First-principles data

Crystal & Space group & System & Method & Surface energy [J/m2] \\
\hline
CdZnSe2 & Pmc21 & (010) surface, 7.2 Å film & DFT-LDA & 0.42 \\